- Ba$_{2}$MgAu [P3m1]: rSCAN (remark: doubtful) mean carrier speed at the Fermi energy 2.462 10⁵ m/s
- Ti$_{3}$Au [I4/mmm]: OFR2 density of states within about 0.2 eV of the Fermi energy 1.351 states/eV per atom
- CaPdAu [Imma]: optB88-vdW calculated electronic band gap 0.00 eV
- Na$_{2}$MgSnSe$_{4}$ [I$\bar{4}$]: rMGGAC conduction-band effective mass 0.40 mₑ
- Cs$_{4}$BaSr$_{3}$As$_{2}$Sb$_{2}$ [Fmm2]: PET-OMAD-S+D3(BJ) (machine-learned potential) polycrystalline shear modulus in the Voigt-Reuss-Hill approximation 6.96 GPa, Young's modulus (Voigt–Reuss–Hill average) 18.50 GPa, largest normal-mode wavenumber at the simulation cell's Brillouin-zone center 160.4 1/cm, energy relative to the composition-weighted average of Cs$_{2}$Sr$_{2}$AsSb and Cs$_{2}$Ba$_{2}$AsSb in their P4mm forms 4.062 meV per atom, ν (Hill average) 0.329, longitudinal sound velocity v$_{l}$ (polycrystalline) 2.475 km/s
- ScGaN2 [Pmc21], on the lattice of ScAlN2: DFT-LDA calculated electronic band gap 1.62 eV
- NiSi [C2/m]: DFT (PBEsol) frequency of the lowest Γ-point optical mode (negative values denote imaginary frequencies) 175.2 1/cm
- Mg2Zn5S7 [R3m]: HSE06 hybrid DFT (remark: without LO-TO splitting) highest Γ-point phonon frequency 418 1/cm